r2SCAN+rVV10 on rescaled rev-vdW-DF2 geometries gives H in place of one Pd atom 3.9 Å below the Pd(100) surface (H sits at the side of the vacancy, whose formation is included) (remark: the same calculation in rev-vdW-DF2 missed its lab check on pure metals) a substitution energy of H for Pd, H from gaseous ½ H₂, Pd returned to solid Pd of 0.88 eV. rev-vdW-DF2 predicts that substitutional Pt replacing one Si atom at a depth of 0.3 Å beneath the Si-terminated C49-TiSi₂(021) surface (a < c < b setting) (remark: this method missed its lab check on pure metals; the real surface would probably be partly covered by its own adatoms) has a substitution energy of Pt for Si relative to bulk Pt and bulk Si of -0.39 eV and a segregation energy ΔE_seg referenced to a like site 5.1 Å beneath the surface (negative values favour this site) of -0.15 eV. RPBE on rescaled rev-vdW-DF2 geometries predicts that a single Ga impurity on a subsurface Ni site 3.4 Å deep in ferromagnetic Ni(100) (remark: the same calculation in rev-vdW-DF2 missed its lab check on pure metals) has a substitutional formation energy E_f (μ_Ga from gaseous GaH₃ minus 3/2 H₂, μ_Ni from ferromagnetic solid Ni) of -2.08 eV and a segregation energy ΔE_seg referenced to a like site 5.2 Å beneath the surface (negative values favour this site) of 0.03 eV. DFT-r2SCAN predicts that an Ge atom occupying an Mo site in amorphous MoN (mean of the per-site values) (remark: not checked against measurements; a learned potential made the glass) has a substitution energy relative to bulk Ge and bulk Mo of 2.28 eV. rev-vdW-DF2 predicts that substitutional As at a site 2.3 Å below the Ru(101̄1) surface (remark: this method missed its lab check on pure metals) has a substitution energy of As for Ru (As referenced to gas-phase AsH₃ minus 3/2 H₂, Ru to solid Ru) of 0.24 eV and a segregation energy ΔE_seg referenced to a like site 4.4 Å beneath the surface (negative values favour this site) of 0.24 eV. RPBE on rescaled rev-vdW-DF2 geometries predicts that Ga-substituted CoSi₂(110) (one Co replaced in the terminating Co/Si plane) (remark: the same calculation in rev-vdW-DF2 missed its lab check on pure metals) has a substitutional formation energy E_f (μ_Ga from gaseous GaH₃ minus 3/2 H₂, μ_Co from ferromagnetic solid Co) of -0.56 eV and a segregation energy ΔE_seg referenced to a like site 3.8 Å beneath the surface (negative values favour this site) of -1.72 eV. r2SCAN+rVV10 on rescaled rev-vdW-DF2 geometries gives one substitutional Hf at a first-layer N site on TiN(100) (Hf displaced from the lattice site after relaxation) (remark: the same calculation in rev-vdW-DF2 missed its lab check on pure metals; metastable, as the impurity lies lower away from the site) a substitutional energy of Hf in place of N (Hf from bulk Hf, N to NH₃ gas − 3/2 H₂) of 5.62 eV and a segregation energy ΔE_seg referenced to a like site 4.3 Å beneath the surface (negative values favour this site) of -6.27 eV. rev-vdW-DF2 gives substitutional W on the Ta site 0.6 Å below the N-terminated ε-TaN(101̄1) surface (remark: this method missed its lab check on pure metals) a substitution energy of W for Ta relative to bulk W and bulk Ta of 1.53 eV and a segregation energy ΔE_seg referenced to a like site 3.7 Å beneath the surface (negative values favour this site) of -0.66 eV. PBEsol on r2SCAN geometries predicts that an Pd atom occupying an Ni site in amorphous Ni₅₅W₄₅ (mean of the per-site values) (remark: not checked against measurements; a learned potential made the glass) has a substitution energy relative to bulk Pd and bulk Ni of 0.42 eV. rev-vdW-DF2 predicts that Nb in place of one Co atom 1.9 Å below the ferromagnetic Co(0001) surface (remark: this method missed its lab check on pure metals) has a Nb-for-Co substitutional energy E_subst (reference states: pure solid Nb, pure ferromagnetic solid Co) of 0.12 eV and a segregation energy ΔE_seg referenced to a like site 4.0 Å beneath the surface (negative values favour this site) of -0.06 eV. RPBE on r2SCAN geometries predicts that an Ta atom occupying an Ru site in amorphous Ru₇₀Ta₃₀ (mean of the per-site values) (remark: not checked against measurements; a learned potential made the glass) has a substitution energy relative to bulk Ta and bulk Ru of -0.05 eV. DFT-r2SCAN predicts that an Li atom occupying an Ru site in amorphous Ru₅₀Ti₅₀ (mean of the per-site values) (remark: not checked against measurements; a learned potential made the glass) has a substitution energy relative to bulk Li and bulk Ru of 1.01 eV. BEEF-vdW on rescaled rev-vdW-DF2 geometries gives the Pd_Rh substitutional defect 0.5 Å beneath the Si-terminated MnP-type RhSi(011) surface (indices refer to a cell with b < a < c) (remark: the same calculation in rev-vdW-DF2 missed its lab check on pure metals) a substitution energy of Pd for Rh relative to bulk Pd and bulk Rh of 0.30 eV and a segregation energy ΔE_seg referenced to a like site 3.3 Å beneath the surface (negative values favour this site) of -0.21 eV. rev-vdW-DF2 predicts that substitutional Pd at a top-layer Si site of the Si-terminated IrSi(011) surface (indices refer to a cell with b < a < c) (remark: this method missed its lab check on pure metals) has a substitution energy of Pd for Si relative to bulk Pd and bulk Si of 1.91 eV. RPBE on r2SCAN geometries gives an Hf atom occupying an W site in amorphous WSi₂ (mean of the per-site values) (remark: not checked against measurements; a learned potential made the glass) a substitution energy relative to bulk Hf and bulk W of -0.38 eV. DFT-r2SCAN predicts that an Li atom occupying an Ti site in amorphous TiSi (mean of the per-site values) (remark: not checked against measurements; a learned potential made the glass) has a substitution energy relative to bulk Li and bulk Ti of 1.09 eV. r2SCAN+rVV10 on rescaled rev-vdW-DF2 geometries gives substitutional Ir at a site 4.6 Å below the Pt(111) surface (remark: the same calculation in rev-vdW-DF2 missed its lab check on pure metals) a substitution energy of Ir for Pt relative to bulk Ir and bulk Pt of 0.22 eV. BEEF-vdW on rescaled rev-vdW-DF2 geometries predicts that Sc in place of one Si atom in the top plane of the Ni/Si-terminated NiSi(010) surface (axes b < a < c) (remark: the same calculation in rev-vdW-DF2 missed its lab check on pure metals) has a substitution energy of Sc for Si relative to bulk Sc and bulk Si of -1.02 eV and a segregation energy ΔE_seg referenced to a like site 5.0 Å beneath the surface (negative values favour this site) of -1.30 eV. RPBE on rescaled rev-vdW-DF2 geometries gives substitutional Nb at the Ti site 5.1 Å below the Si/Ti-terminated TiSi(210) surface (axes b < c < a) (remark: the same calculation in rev-vdW-DF2 missed its lab check on pure metals) a substitution energy of Nb for Ti relative to bulk Nb and bulk Ti of 0.19 eV. PBEsol on r2SCAN geometries predicts that an Re atom occupying an Ru site in amorphous Ru₅₀Ti₅₀ (mean of the per-site values) (remark: not checked against measurements; a learned potential made the glass) has a substitution energy relative to bulk Re and bulk Ru of 0.55 eV. PBEsol on r2SCAN geometries gives Ga on Hf's site in amorphous Hf41Si11N48 (mean over sites) (remark: not checked against measurements; a learned potential made the glass) a substitution energy relative to bulk Ga and bulk Hf of 3.14 eV. PBEsol on r2SCAN geometries gives Ge on Nb's site in amorphous Ni60Nb40 (mean over sites) (remark: not checked against measurements; a learned potential made the glass; only 2 sites gave a value) a substitution energy relative to bulk Ge and bulk Nb of -0.29 eV. BEEF-vdW on rescaled rev-vdW-DF2 geometries predicts that scandium replacing one host atom in the outermost plane of the rhodium (111) surface (remark: the same calculation in rev-vdW-DF2 missed its lab check on pure metals) has a substitution energy of Sc for Rh relative to bulk Sc and bulk Rh of -2.48 eV and a segregation energy ΔE_seg referenced to a like site 4.3 Å beneath the surface (negative values favour this site) of -0.42 eV. RPBE on rescaled rev-vdW-DF2 geometries gives substitutional Rh at a site 2.5 Å below the Mo(111) surface (remark: the same calculation in rev-vdW-DF2 missed its lab check on pure metals) a substitution energy of Rh for Mo relative to bulk Rh and bulk Mo of 0.62 eV and a segregation energy ΔE_seg referenced to a like site 5.2 Å beneath the surface (negative values favour this site) of -0.01 eV.